| Compound | Space group | Theory | Remark | Electron effective mass [m_0] |
|---|---|---|---|---|
| Li2GeSe2Te | Imm2, #44 | optB88-vdW | - | 0.31 |
| Cd6ZnS7 | R3m, #160 | BEEF-vdW | - | 0.14 |
| Pb4O2SBr2 | C2/m, #12 | rSCAN | - | 0.29 |
| Ti4Pt4GeSi3 | I-42m | OFR2 | doubtful | 0.58 |
| Hg2TiSe2S2 | Fmm2, #42 | r2SCAN meta-GGA | - | 0.41 |
| RbCdAs | P4/nmm | r2SCAN meta-GGA | - | 0.10 |
| Zn3SnSe4 | I-42m, #121 | TASK | - | 0.34 |
| AlSbF6 | C2/m, #12 | r2SCAN meta-GGA | doubtful | 1.09 |
| ordered Cd0.25Hg0.25Zn0.5Se | R3m, #160 | r2SCAN meta-GGA | - | 0.07 |
| Pb5Mg2S5Se2 | R3m, #160 | r2SCAN meta-GGA | - | 0.31 |
| ordered Mg0.8Zn0.2Te | R3m, #160 | DFT (PBEsol) | - | 0.15 |
| MgGe4O9 | C2, #5 | r2SCAN+rVV10 | - | 0.33 |